regular Si atom (as a self-trapping site) near the interface of SiO2 on Si3N4, site in the amorphous SiO₂ film, 0.8 Å off interface 2, bonds to 1 nitrogen and 3 oxygen | HISS (remark: one site in one model; shallow levels aren't counted) | charge state stable throughout the band gap of amorphous Si₃N₄: 0.00 e